Computed values

| Compound | Space group | Functional | Remark | Result | lab value |
|---|---|---|---|---|---|
| Cd2ZnO3 | Imm2, orthorhombic | HSE06 | - | calculated minimum vertical gap between the valence and conduction bands 1.26 eV; calculated E_g^SOC 1.25 eV; calculated E_g^dir (with SOC) 1.25 eV | - |
| TlScTe2 | R-3m | HSE06 | - | calculated minimum vertical gap between the valence and conduction bands 1.09 eV; calculated E_g^SOC 0.35 eV; calculated E_g^dir (with SOC) 0.92 eV | - |
| KBeVTe3 | P21/m, monoclinic | HSE06 | - | calculated minimum vertical gap between the valence and conduction bands 0.37 eV | - |
| C12H16Br2CuN4O2 | P-1, triclinic | HSE06 | - | calculated minimum vertical gap between the valence and conduction bands 2.70 eV | - |
| NaTlPtO4 | Imma, orthorhombic | HSE06 | - | calculated minimum vertical gap between the valence and conduction bands 2.28 eV; calculated E_g^SOC 2.27 eV; calculated E_g^dir (with SOC) 2.27 eV | - |
| Zn3(BO3)(PO4) | P-6 | HSE06 | - | calculated minimum vertical gap between the valence and conduction bands 5.29 eV; calculated E_g^SOC 5.18 eV | - |
| SmHoNCl3 | C2/m, monoclinic | HSE06 | 4f levels left out | calculated minimum vertical gap between the valence and conduction bands 3.88 eV | - |
| Cs2CrCl5 | P4/mmm, tetragonal | HSE06 | - | calculated minimum vertical gap between the valence and conduction bands 3.08 eV | - |
| Rb2U3O8(SeO3)2 | P-1, triclinic | r2SCAN | - | calculated minimum vertical gap between the valence and conduction bands 2.25 eV; calculated E_g^SOC 1.84 eV | - |
| Ca2ThH8 | Immm | r2SCAN | - | calculated minimum vertical gap between the valence and conduction bands 2.86 eV; calculated E_g^SOC 1.93 eV | - |
| NbO2 | P21/c, monoclinic | HSE06 | - | calculated minimum vertical gap between the valence and conduction bands 1.57 eV; calculated E_g^SOC 1.16 eV | NbO2 (I41/a): band gap = 0.88 eV |
| ScGa2MoO6 | C2/c, monoclinic | r2SCAN+U | - | calculated minimum vertical gap between the valence and conduction bands 2.88 eV | - |
| Cu2GaAlS4 | I-42m, tetragonal | HSE06 | - | calculated minimum vertical gap between the valence and conduction bands 2.17 eV; calculated E_g^SOC 2.15 eV | - |
| C6H14N2O10 | P-1 | HSE06 | - | calculated minimum vertical gap between the valence and conduction bands 4.38 eV; calculated E_g^SOC 4.27 eV | - |
| Rb2U3TaO12 | C2/m, monoclinic | HSE06 | - | calculated minimum vertical gap between the valence and conduction bands 2.86 eV | - |
| Ba3Al2Te6 | C2/c, monoclinic | r2SCAN+rVV10 | - | calculated minimum vertical gap between the valence and conduction bands 2.13 eV; calculated E_g^SOC 1.97 eV | - |
| C24H26Cl2CoN4O16 | P-1, triclinic | HSE06 | - | calculated minimum vertical gap between the valence and conduction bands 2.85 eV | - |
| Cs2N2Te | R-3m, rhombohedral | HSE06 | - | calculated minimum vertical gap between the valence and conduction bands 2.47 eV; calculated E_g^SOC 2.10 eV; calculated E_g^dir (with SOC) 2.30 eV | - |
| K2CoCl2F4 | C2/m | r2SCAN+U | - | calculated minimum vertical gap between the valence and conduction bands 1.63 eV | - |
| BaTi2F10 | C2/c, monoclinic | HSE06 | - | calculated minimum vertical gap between the valence and conduction bands 6.20 eV; calculated E_g^SOC 6.20 eV | - |
| C8H20S2Si2 | P-1, triclinic | HSE06 | - | calculated minimum vertical gap between the valence and conduction bands 5.40 eV; calculated E_g^SOC 5.33 eV | - |
| K4TlPu3O12 | Fmmm | HSE06 | - | calculated minimum vertical gap between the valence and conduction bands 1.54 eV | - |
| K3Ag(SCN)4 | P21/c, monoclinic | r2SCAN | - | calculated minimum vertical gap between the valence and conduction bands 4.08 eV | - |
| LiTl2MnBr5 | Cmc21, orthorhombic | HSE06 | - | calculated minimum vertical gap between the valence and conduction bands 3.72 eV; calculated E_g^SOC 2.97 eV | - |
| C14H13IN2PdS | P-1, triclinic | HSE06 | - | calculated minimum vertical gap between the valence and conduction bands 2.30 eV; calculated E_g^SOC 2.19 eV; calculated E_g^dir (with SOC) 2.19 eV | - |
| Ra2SrUO6 | P21/c | HSE06 | - | calculated minimum vertical gap between the valence and conduction bands 4.18 eV; calculated E_g^SOC 3.75 eV; calculated E_g^dir (with SOC) 3.78 eV | - |
| LaAgO2 | R-3m, rhombohedral | HSE06 | - | calculated minimum vertical gap between the valence and conduction bands 4.27 eV; calculated E_g^SOC 4.13 eV | - |
| FrCmTe2 | R-3m, rhombohedral | HSE06 | - | calculated minimum vertical gap between the valence and conduction bands 2.05 eV; calculated E_g^SOC 1.70 eV | - |
| ReP3 | Pnma, orthorhombic | HSE06 | - | calculated minimum vertical gap between the valence and conduction bands 0.55 eV; calculated E_g^SOC 0.38 eV; calculated E_g^dir (with SOC) 0.38 eV | - |
| Ag2MgF4 | I4/mmm, tetragonal | HSE06 | - | calculated minimum vertical gap between the valence and conduction bands 3.74 eV; calculated E_g^SOC 3.33 eV | - |
| C30H18N6O4S12 | P-1, triclinic | HSE06 | - | calculated minimum vertical gap between the valence and conduction bands 1.08 eV; calculated E_g^SOC 1.06 eV | - |
| SrYb2(PO4)2·2H2O | C2/m, monoclinic | HSE06 | - | calculated minimum vertical gap between the valence and conduction bands 1.74 eV; calculated E_g^SOC 1.16 eV; calculated E_g^dir (with SOC) 1.16 eV | - |